Simulation summary

Calculations on RaLa2ZnO5 (space group I4/mcm) with r2SCAN shifted to the HSE06 gap yield an onset of direct absorption at 1 per μm of 5.34 eV, a calculated onset above band gap of 0.69 eV, an onset of direct absorption at 10 per μm of 5.82 eV, a direct absorption at 589 nm of 0.00 per μm and an efficiency of an ideal solar cell 0.5 μm thick by direct absorption of 0.0 %.
With r2SCAN meta-GGA, we obtain for Y3Ni2Al6 (space group Im-3m) a field gradient Vzz (Al) of 2.04 ×10²¹ V/m², a field gradient's asymmetry (Al) of 0.43, a quadrupole coupling size (Al) of 7.23 MHz and a highest NQR line (Al) of 2.10 MHz.
With r2SCAN meta-GGA, we obtain for SrCaF4 (space group I41/amd) an elastic constant (C11) of 147 GPa, an elastic constant (C12) of 50.2 GPa, an elastic constant (C13) of 48.2 GPa, an elastic constant (C33) of 144 GPa, an elastic constant (C44) of 33.2 GPa and an elastic constant (C66) of 31.3 GPa.
Calculations on YMg5In6 (space group Immm) with r2SCAN meta-GGA yield a volume of 23 Å³ per atom.
Calculations on ZrTiPt2Sn2 (space group Pm) with r2SCAN meta-GGA yield a volume of 21 Å³ per atom.
With r2SCAN+rVV10, we obtain for Rb2BeTe2 (space group Ibam) an electrons per atom (filled shells, Rb 4p) of 6.0, a band centre from the valence band top (filled shells, Rb 4p) of -11.11 eV, an electrons per atom (filled shells, Te 5s) of 1.7, a band centre from the valence band top (filled shells, Te 5s) of -9.86 eV, an electrons per atom (filled shells, Te 5p) of 4.8 and a band centre from the valence band top (filled shells, Te 5p) of -1.35 eV.
Calculations on C19H31ClN2O (space group P1) with r2SCAN+rVV10 yield a hole mass (at 19° from [1−10]) of 14 m_e, a hole mass (at 22° from [111]) of 37 m_e and a hole mass (at 7° from [11−1]) of 41 m_e.
Calculations on Tl2SrMnCl6 (space group R-3) with r2SCAN+U+rVV10 shifted to the HSE06 gap yield an onset of direct absorption at 1 per μm of 5.19 eV, a calculated onset above band gap of 0.18 eV, an onset of direct absorption at 10 per μm of 5.51 eV, a direct absorption at 589 nm of 0.00 per μm and an efficiency of an ideal solar cell 0.5 μm thick by direct absorption of 0.0 %.